{"formula": "tetragonal molybdenum digermanide", "case": "Ta on the Mo site, 1-in-9 replacement", "xc": "BEEF-vdW", "remark": "doubtful: it includes the strain energy of another functional's geometry", "substitution energy [eV]": 0.04}
{"formula": "orthorhombic In4Ga3AlN8", "sg": "Cmm2, No. 35", "case": "Si on the In site (site 3 of 3), 1-in-8 replacement", "xc": "PET-MAD-S 1.6 (machine-learned potential)", "substitution energy [eV]": -2.47}
{"formula": "SrMgRh2Ge2", "sg": "P4mm", "case": "Sn substituting for Ge (site 1 of 2), 1 in 8", "xc": "r2SCAN", "substitution energy [eV]": 0.29}
{"formula": "monoclinic Zr2TiGa2", "sg": "C2/m, No. 12", "case": "Sc on the Ti site, 1-in-7 replacement", "xc": "PET-OMat-S (machine-learned potential)", "substitution energy [eV]": 0.12}
{"formula": "triclinic Sr5RhAg2", "sg": "P-1, No. 2", "case": "Ru on the Rh site, 1-in-4 replacement", "xc": "r2SCAN", "substitution energy [eV]": 1.97}
{"formula": "cubic Mg2ZrRh", "sg": "F-43m, No. 216", "case": "In on the Mg site (next to 4 Mg and 4 Zr), 1-in-16 replacement", "xc": "r²SCAN+SOC", "substitution energy [eV]": -0.72}
{"formula": "orthorhombic ZrPd7As2", "sg": "Fmmm, No. 69", "case": "Pt on the Pd site (12-fold site), 1-in-21 replacement", "xc": "r2SCAN", "substitution energy [eV]": -0.36}
{"formula": "cubic elpasolite Cs2KInCl6", "case": "Cd on the In site, 1-in-4 replacement", "xc": "rMS-RPBEl", "remark": "doubtful: it includes the strain energy of another functional's geometry", "substitution energy [eV]": 2.61}
{"formula": "Hg6SSe2Te3", "sg": "P1", "case": "P substituting for Te (site 1 of 3), 1 in 9", "xc": "PBEsol", "substitution energy [eV]": 0.78}
{"formula": "tetragonal Zr4NiGe", "sg": "I422, No. 97", "case": "Sb on the Ge site, 1-in-4 replacement", "xc": "PBEsol", "substitution energy [eV]": 0.45}
{"formula": "rhombohedral Ti6GaC", "sg": "R-3, No. 148", "case": "N on the C site, 1-in-4 replacement", "xc": "r2SCAN", "substitution energy [eV]": -2.17}
{"formula": "MgPb3S2Se2", "sg": "R3m", "case": "Bi substituting for Pb (next to 6 S), 1 in 12", "xc": "r2SCAN", "substitution energy [eV]": 1.44}